First-principles data

At the scalar-relativistic Hartree-Fock level, an isolated pair of neutral S and I atoms (lowest electronic state found, head-on collision, by centre-of-mass energy) (remark: not checked against measurements) shows a r_min(E = 1 eV) of 1.968 angstrom, a r_min(E = 3 eV) of 1.851 angstrom, a r_min(E = 10 eV) of 1.654 angstrom, a r_min(E = 30 eV) of 1.424 angstrom, a r_min(E = 100 eV) of 1.123 angstrom and a r_min(E = 300 eV) of 0.837 angstrom.
At the HSE06 hybrid DFT level, an O vacancy with added S near the interface of amorphous Al2O3 on amorphous InGaZnO4 (0.7 Å into the amorphous InGaZnO4 from interface 2) (remark: one site in one model) shows a total spin magnetic moment (q = +3) of 1 μ_B, a nearest-neighbour distance of the S atom (S–O), q = +3 of 1.596 angstrom, an intrinsic atomic orbital (IAO) partial charge of S in charge state +3 of 0.47 e and a maximum on-site spin moment from Hirshfeld partitioning, on S, charge state +3 of 0.58 μ_B.
According to transition-state theory on PBE0-D3(BJ), the gas-phase reaction TiCl3(OEt) → TiCl3(OH) + C2H4 (remark: not checked against measurements) has a log10 of the high-pressure-limit rate constant in s⁻¹ at 200 °C of -12.5, a log10 of the high-pressure-limit rate constant in s⁻¹ at 300 °C of -7.9 and a log10 of the high-pressure-limit rate constant in s⁻¹ at 400 °C of -4.6.
At the HSE06-D3(BJ)//r²SCAN+rVV10 level, a full inhibitor layer of aniline (bound by aniline + OH* → C6H6N* + H2O) on amorphous SiO₂ film surface with an areal OH density of 4.1/nm² (3.4 molecules per nm² in a 1.45 nm² surface cell) (remark: r2SCAN+rVV10 missed its lab check on layers' densities and losses; one patch of a glass that a learned potential made; the full layer is unfavourable at 200 °C and 100 Pa; the slab has a lower form; this layer may not form) shows a reaction energy per molecule, averaged over the layer of 0.05 eV and a re-adsorption reaction energy of the least strongly bound molecule of 0.16 eV.
According to HSE06-D3(BJ)//r²SCAN+rVV10, the reaction Si2H6(g) → SiH3* + SiH3* (dissociative adsorption; SiH3 goes to the Ge atom and SiH3 to the Si atom) at two bonded surface atoms (bare Si and bare Ge) on Si(110) surface with all other surface sites capped by H (surface cell area 1.25 nm²) (remark: r2SCAN+rVV10 missed its lab check on barriers) has an activation energy with respect to the adsorbed reactant of 0.52 eV, a ΔE_TS with reactants at infinite separation as reference of -0.10 eV, a reverse reaction barrier of 2.38 eV and a ΔE‡_overall, largest rise from any state to a subsequent one of 0.52 eV.
According to PBEsol on r²SCAN+rVV10 geometries, a free-standing (100) film of 6 cation layers cut from non-polar orthorhombic (Pbcn) ZrO2 (indexed on a 5.0 × 5.6 × 5.2 Å cell, with 2 H2O taken up on each face per 29 Å² cell) (remark: not checked against measurements; the Pbcn crystal isn't quite a minimum) has an energy measured from the monoclinic (P21/c) bulk and a reservoir of free H₂O at 0 K of 110.7 meV per cation.
At the B3LYP-D4/C-PCM with no outer waters level, aqueous [Al(OH)(H2O)5]²⁺ (octahedral, singlet) shows an Al–OH bond length of 1.768 angstrom, a minimum Al–O(H2O) bond distance of 1.934 angstrom and a longest Al–water bond distance of 1.957 angstrom.
At the transition-state theory on r²SCAN+rVV10 level, the reaction Hf(NMe2)4 → Hf(NMe2)3* + NMe2* (Hf(NMe2)4 = tetrakis(dimethylamido)hafnium) at a full inhibitor layer of ethanethiol (bound by EtSH → C2H5S* + ½ H2; 6.1 per nm²) on W(110) (clean surface) (1.48 nm² supercell, gas pressure 10 Pa) (remark: not checked against measurements; from a constrained structure, not a true saddle; the inhibitors move aside, over an unknown barrier; with estimated vibrations) shows a log10(ν / s⁻¹) of the reaction out of the adsorbed state at 250 °C of 8.2 and a log10(k/s⁻¹) from the adsorbed state at 250 °C of -26.7.
According to PBE0-D3(BJ), gaseous Mo(OMe)5 has a μ of 1.13 D, a HOMO eigenvalue of -5.62 eV, a theoretical E_gap (HOMO-LUMO) of 3.47 eV, an E_ZPVE of 550.5 kJ mol⁻¹, an absolute entropy at 298 K (standard state) of 570 J/(mol K) and a harmonic frequency of the strongest IR band of 1106 cm^-1.
At the GGA-PBEsol level, the B step (close-packed, with a triangular microfacet) on the N-ended (111) surface of TiN (space group Fm-3m) (unreconstructed, one layer high, from the vicinal (331) surface with terraces 6.0 Å wide, lowest-energy edge termination in PBEsol at midway chemical potentials, whose least coordinated atom is N with 3 neighbours, with 0.67 fewer N atoms per period than the crystal and its terraces would have) shows an E_step(unrelaxed) − E_step(relaxed) per step period of -1582 meV, a number of extra broken bonds per step period relative to the terraces (2.53 Å cutoff) of 0.0, a period along the step edge of 2.98 angstrom and a step height of 2.43 angstrom.
At the r2SCAN meta-GGA level, an O atom (bonded to 3 In and 1 Zn at 2.17 to 2.38 Å) in amorphous phase of In-Ga-Zn-O with 5:1:3 cation stoichiometry (quenched structure 1, no defects) (remark: such values missed their lab check; a learned potential made the glass) shows a ¹⁷O quadrupole coupling C_Q (eQV_zz/h) of -2.51 MHz and a η_Q of 0.85.
According to r²SCAN on r²SCAN+rVV10 geometries, the reaction As-Se + H2O → As-OH + H-Se of one molecule with one As-Se bond in amorphous phase of As₂Se₃ (one site chosen for a low-lying TS, d(As–Se) = 2.52 Å, ∠As–Se–As = 87°, 3 Se on the attacked As, 2 As on the leaving Se) (remark: barely checked against measurements; a learned potential made the glass; probably about 0.2 eV too low, to judge by coupled cluster on molecules; includes a lasting rearrangement of the glass) has a saddle-point energy (isolated molecule + pristine glass taken as zero) of 0.68 eV.
At the r²SCAN+rVV10 level, tetragonal (P42/nmc) ZrO₂:Ga with Ga at a cation-site fraction of 12.5% and compensating V_O at an O-site fraction of 3.12% (epitaxial constraint: polar phase (111), biaxial strain -2%, orientation of lowest energy for this phase, 1 SQS, Zr₂₈Ga₄O₆₂) (remark: this method missed its lab check; the tetragonal cell is distorted, and is tetragonal only on average) shows a mean static dielectric constant at fixed strain of 26.7, a static permittivity normal to the film at fixed strain, with its fourfold axis at about 55° to the film's normal of 25.8, an ε_min^S (static, smallest principal value) of 23.1, an intermediate principal value of the clamped static dielectric tensor of 26.5 and a largest principal static dielectric constant at fixed strain of 30.6.
At the r²SCAN+rVV10//rev-vdW-DF2 level, H₂ on Cp-precovered Rh(111) (1.3 Cp/nm²) (1.57 nm² surface supercell) (remark: the same calculation in rev-vdW-DF2 missed its lab check on clean surfaces; it may split as it lands; the slab's lower magnetic state isn't used; the clean surface's cell may differ in width) shows a coverage-induced change in adsorption energy from the clean surface (positive if weaker) of 0.07 eV.
At the ωB97M-V/SMD//B3LYP-D4 level, the aqueous cleavage of the Si-Cl bond of SiH2(SiH3)-Cl (a cluster model of silicon after a halogen's etch) by OH⁻ (3 further explicit waters, etchant at 1 mol/L, direct path with no adduct) (remark: this method missed its lab check; rough, as its top isn't a saddle) shows a maximum Gibbs energy rise from the reactants or any minimum to a later transition state at 25 °C of 28.9 kJ mol⁻¹ and a lg(k/s⁻¹) per bond from Eyring theory at 25 °C and c(etchant) = 1 mol/L of 7.7.
According to DD-r²SCAN, a Cr-for-In substitution in cubic indium oxide (lowest-energy structure taken separately for each charge) (remark: not checked against measurements) has a V_rel (q = +1, E_F = VBM) of -9.9 Å3 and a relaxation volume for q = +1, E_F at the CBM of -4.2 Å3.